Computed values

Calculations on chlorine at the oxygen position (6-fold site) in Nb1 O8 Sr6 in I4/mmm, No. 139 (1 in 16) with r2SCAN+D3(BJ) yield a substitution energy of 4.45 eV.
With rMS-RPBEl, we obtain for silicon at the arsenic position (site 2 of 4) in As6 Mn4 S3 in R3m, No. 160 (1 in 12) (remark: doubtful: it includes the strain energy of another functional's geometry) a substitution energy of 0.33 eV.
Calculations on cadmium at the silver position (next to 12 Ag) in Ag4 Pt1 in R-3m, No. 166 (1 in 28) with r²SCAN yield a substitution energy of -0.13 eV.
With r2SCAN+rVV10, we obtain for Sc substituting for Zr in ZrRuI6 in P31m (1 in 6) (remark: doubtful: it includes the strain energy of another functional's geometry) a substitution energy of -0.15 eV.
Calculations on titanium at the silicon position in Hf5 Si3 in P6₃/mcm, No. 193 (1 in 12) with GGA-PBEsol yield a substitution energy of 3.18 eV.
With r²SCAN, we obtain for nitrogen at the sulfur position (next to 1 Hg and 3 Zn) in Hg1 S1 Se1 Zn1 in Cm, No. 8 (1 in 9) a substitution energy of 3.35 eV.
With LDA, we obtain for bismuth at the germanium position (site 2 of 2) in Ge2 La5 Te1 in Fmmm, No. 69 (1 in 8) (remark: doubtful: it includes the strain energy of another functional's geometry) a substitution energy of -0.02 eV.
With r2SCAN+D3(BJ)-ATM, we obtain for germanium at the aluminum position in Al1 Lu1 O3 in Imma, No. 74 (1 in 8) a substitution energy of 7.55 eV.
Calculations on zinc at the aluminum position in Al1 La2 Ni4 P3 in P-4m2, No. 115 (1 in 4) with r²SCAN yield a substitution energy of 0.47 eV.
With MACE-MPA-0 (machine-learned potential), we obtain for indium at the tin position (site 1 of 7) in Ge6 Si3 Sn7 in Pm, No. 6 (1 in 14) a substitution energy of 0.28 eV.
With r2SCAN+rVV10, we obtain for bismuth at the antimony position (3-fold site) in As1 Sb2 Se2 in C2/m, No. 12 (1 in 12) (remark: doubtful: it includes the strain energy of another functional's geometry) a substitution energy of -0.13 eV.
Calculations on hafnium at the zirconium position in Cu1 Mg1 Rh1 Zr1 in F-43m, No. 216 (1 in 8) with r²SCAN yield a substitution energy of -0.07 eV.
Calculations on Al substituting for Ga in Y2PdGa in P4/mmm (1 in 8) with r²SCAN yield a substitution energy of 0.46 eV.
Calculations on antimony at the tellurium position (site 2 of 4) in Hg2 S1 Te2 Zn1 in Cm, No. 8 (1 in 12) with GGA-PBEsol yield a substitution energy of 0.84 eV.
With GGA-PBEsol, we obtain for calcium at the potassium position (9-fold site) in Br3 In1 K1 in P-3, No. 147 (1 in 8) a substitution energy of -0.29 eV.
Calculations on antimony at the tellurium position in F2 Ra2 Te1 in I4/mmm, No. 139 (1 in 5) with r²SCAN (remark: doubtful: the cell's symmetry or starting geometry may have kept it from a lower structure) yield a substitution energy of 2.62 eV.
Calculations on phosphorus at the sulfur position (site 2 of 3) in S3 Se1 W2 in P1, No. 1 (1 in 18) with HSE06+D3(BJ) yield a substitution energy of 2.00 eV.
Calculations on nitrogen at the sulfur position (next to 2 Nb and 1 Ta) in a sheet of Hf1 Nb2 S8 Ta1 (1 in 24) with SevenNet-l3i5 (machine-learned potential) yield a substitution energy of 0.59 eV.
With HSE06, we obtain for copper at the palladium position in Ba4 P2 Pd1 in I-42d, No. 122 (1 in 4) (remark: doubtful: it includes the strain energy of another functional's geometry) a substitution energy of 1.66 eV.
With r2SCAN+D3(BJ), we obtain for germanium at the boron position (site 2 of 2) in B1 S2 in P2₁/c, No. 14 (1 in 8) a substitution energy of 1.64 eV.
With MS0, we obtain for Hg substituting for Cd in Mg3CdO4 in Cmmm (1 in 4) (remark: doubtful: it includes the strain energy of another functional's geometry) a substitution energy of 2.29 eV.
Calculations on aluminum at the silicon position in Sc3 Si2 in P4/mbm, No. 127 (1 in 12) with r2SCAN+rVV10 yield a substitution energy of 1.19 eV.
With r²SCAN, we obtain for chromium at the nickel position in Ni2 O7 P1 V1 in Cm, No. 8 (1 in 6) a substitution energy of -2.29 eV.
With BEEF-vdW, we obtain for Al substituting for Ge in pyrochlore Lu2Ge2O7 in Fd-3m (1 in 8) (remark: doubtful: it includes the strain energy of another functional's geometry) a substitution energy of -1.70 eV.
Calculations on selenium at the tellurium position in Au3 Nb1 Te4 in P-43m, No. 215 (1 in 16) with PET-OMAD-S (machine-learned potential) yield a substitution energy of -0.27 eV.
Calculations on zinc at the magnesium position in LiNbO3-type MgTiO₃ in R3c, No. 161 (1 in 8) with GGA-PBEsol yield a substitution energy of 2.91 eV.
Calculations on germanium at the silicon position in Ag2 S4 Si1 Zn1 in Pmn2₁, No. 31 (1 in 4) with r²SCAN yield a substitution energy of 1.04 eV.
With r²SCAN, we obtain for silver at the copper position in Cu1 Ga2 V1 in P4/mmm, No. 123 (1 in 8) a substitution energy of 0.85 eV.
With MACE-MPA-0 (machine-learned potential), we obtain for sulfur at the nitrogen position (next to 3 Hf, 1 Sc and 2 Zr) in Hf2 N4 Sc1 Zr1 in P2/m, No. 10 (1 in 16) a substitution energy of 2.24 eV.
Calculations on Ge substituting for Nb in LaNbO4 in I41/a (1 in 8) with HSE06 (remark: doubtful: it includes the strain energy of another functional's geometry) yield a substitution energy of 6.87 eV.
Calculations on Au substituting for Pt (next to 12 Pt) in Pt7Cu in Fm-3m (1 in 28) with optB86b-vdW (remark: doubtful: it includes the strain energy of another functional's geometry) yield a substitution energy of 0.52 eV.
With r²SCAN, we obtain for tin at the germanium position in Br5 Cl1 Cs2 Ge1 in I4mm, No. 107 (1 in 4) a substitution energy of -1.33 eV.